| Crystal | Symmetry | Functional | Result |
|---|---|---|---|
| LiSeBr4 | P-1 | r2SCAN+rVV10 | electron effective mass at 14° from the a axis 0.20 m0; m_e* at 14° from the (010) plane normal 2.4 m0; electron effective mass in a direction tilted 8 degrees from the perpendicular to the ab plane 5.1 m0 |
| La2Si3O9 | C2/m | r2SCAN | electron effective mass along b 4.3 m0; effective mass of electrons at an angle of 27° to [101] 15 m0 |
| Sr8AsP3Cl4 | R-3m | r2SCAN+rVV10 | effective mass of conduction electrons within the a–b plane 0.47 m0; c-axis electron effective mass 0.46 m0 |
| C16H14O5 | P-1 | r2SCAN+rVV10 | effective mass of electrons at an angle of 25° to [1−10] 1.8 m0; effective mass of electrons at an angle of 15° to [110] 3.1 m0 |
| CsCeAuTe3 | Cmcm | r2SCAN+rVV10 | electron effective mass along a 15 m0 |
| rubidium thallium cadmium selenide RbTlCdSe2 | C2/m | r2SCAN+rVV10 | c-axis electron effective mass 0.35 m0; electron effective mass along b 0.44 m0; electron effective mass m* parallel to the reciprocal axis a* 20 m0 |
| lead indium uranium chloride PbIn2UCl8 | P2/m | r2SCAN+rVV10 | electron effective mass along [101] 7.6 m0; electron effective mass along b 29 m0 |
| C13H13FO4S | P-1 | r2SCAN+rVV10 | effective mass of electrons at an angle of 18° to [10−1] 3.4 m0; electron effective mass along [101] 5.2 m0; m_e* (⊥ ac) 34 m0 |
| zinc indium vanadium fluoride ZnInVF6 | C2 | r2SCAN+U | effective mass of electrons at an angle of 5° to [101] 10 m0 |
| potassium indium antimonide KInSb | C2/m | r2SCAN+rVV10 | electron effective mass along b 0.12 m0; electron effective mass at 20° from the a axis 0.17 m0; electron effective mass in a direction tilted 20 degrees from the perpendicular to the ab plane 0.34 m0 |
| C2H3ClCuN | Pnma | r2SCAN+rVV10 | electron effective mass along a 0.73 m0; electron effective mass along b 1.4 m0; c-axis electron effective mass 32 m0 |
| CsTlSnSe2 | C2/m | r2SCAN+rVV10 | electron effective mass along b 0.18 m0; electron effective mass along a direction 8° from [001] 0.35 m0; m_e* at 8° from the (100) plane normal 1.7 m0 |
| barium gold arsenide Ba2AuAs | R3m | r2SCAN+rVV10 | effective mass of conduction electrons within the a–b plane 0.43 m0; c-axis electron effective mass 0.55 m0 |
| sodium copper uranium chloride NaCu2UCl8 | P-1 | r2SCAN+U | electron effective mass along b 7.1 m0 |
| potassium sodium lithium sulfide K2NaLiS2 | Ibam | r2SCAN | electron effective mass along b 0.33 m0; electron effective mass along a 0.35 m0; c-axis electron effective mass 0.37 m0 |
| IrF4 (iridium tetrafluoride) | P212121 | r2SCAN | c-axis electron effective mass 4.5 m0; electron effective mass along a 9.6 m0; electron effective mass along b 11 m0 |
| strontium chromium oxide Sr2Cr3O8 | P-1 | r2SCAN+U | effective mass of electrons at an angle of 14° to [01−1] 2.1 m0; effective mass of electrons at an angle of 6° to [10−1] 6.6 m0; effective mass of electrons at an angle of 14° to [110] 8.8 m0 |
| cesium calcium hafnium fluoride CsCaHfF7 | Cmcm | r2SCAN | c-axis electron effective mass 1.2 m0; electron effective mass along b 1.4 m0; electron effective mass along a 1.4 m0 |
| AgRhF6 | P21/c | r2SCAN | electron effective mass along b 2.1 m0; electron effective mass at 4° from the a axis 5.8 m0; electron effective mass in a direction tilted 4 degrees from the perpendicular to the ab plane 32 m0 |
| Ba3AsP | P21/c | r2SCAN+rVV10 | electron effective mass at 6° from the a axis 1.0 m0; electron effective mass in a direction tilted 6 degrees from the perpendicular to the ab plane 1.4 m0; electron effective mass along b 1.9 m0 |
| Li3ScBr6 (lithium scandium bromide) | C2 | r2SCAN+rVV10 | m_e* at 6° from the (100) plane normal 3.4 m0; electron effective mass along a direction 6° from [001] 4.7 m0; electron effective mass along b 4.7 m0 |
| C18H16BNO4 | Cc | r2SCAN+rVV10 | electron effective mass along [101] 15 m0; effective mass of electrons at an angle of 28° to [10−1] 34 m0 |
| NaSr2LaTi4O12 | P-42m | r2SCAN | effective mass of conduction electrons within the a–b plane 1.1 m0; c-axis electron effective mass 0.53 m0 |
| potassium calcium chromium oxide KCaCrO4 | P21/m | r2SCAN+U | electron effective mass along b 3.0 m0; electron effective mass at 2° from the a axis 3.7 m0; electron effective mass in a direction tilted 2 degrees from the perpendicular to the ab plane 19 m0 |
| Li3CuFe2O6 | C2/m | r2SCAN+U | electron effective mass along b 1.9 m0; effective mass of electrons at an angle of 24° to [101] 6.7 m0 |
| Ag2(SH)Cl | P4mm | r2SCAN+rVV10 | effective mass of conduction electrons within the a–b plane 0.28 m0; c-axis electron effective mass 0.82 m0 |
| C16H18ClN3O | P-1 | r2SCAN+rVV10 | electron effective mass at 2° from the a axis 2.0 m0; effective mass of electrons at an angle of 7° to the crystallographic b axis 22 m0 |
| NiTeSe2 | P21 | r2SCAN+rVV10 | electron effective mass along b 0.30 m0; electron effective mass along a direction 17° from [001] 0.45 m0; m_e* at 17° from the (100) plane normal 2.2 m0 |
| AgZnF3 | Cmcm | r2SCAN | electron effective mass along b 0.47 m0; c-axis electron effective mass 0.48 m0; electron effective mass along a 0.52 m0 |
| TlLaP2Se6 | P21/c | r2SCAN+rVV10 | electron effective mass at 5° from the a axis 1.1 m0; electron effective mass along b 2.0 m0; electron effective mass in a direction tilted 5 degrees from the perpendicular to the ab plane 5.5 m0 |
| barium tungsten nitride BaWN3 | P1 | r2SCAN | effective mass of electrons at an angle of 22° to [10−1] 0.46 m0; electron effective mass at 6° from the a axis 1.0 m0; m_e* at 3° from the (010) plane normal 17 m0 |
| lead lanthanum fluoride PbLa2F8 | C2/m | r2SCAN | electron effective mass along b 7.9 m0; electron effective mass at 3° from the a axis 15 m0; electron effective mass in a direction tilted 3 degrees from the perpendicular to the ab plane 32 m0 |